[RPBE//rev-vdW-DF2] the reaction OC(O)CFO* → CFO* + CO2* on Ir(100) (remark: not checked against measurements): reaction energy with each species adsorbed separately = -0.30 eV
[optB88-vdW//rev-vdW-DF2] H-transfer step from adsorbed CHCHCH to the Rh(100) surface, CHCHCH* → CHCHC* + H* (remark: not checked against measurements): reaction energy with each species adsorbed separately = 0.36 eV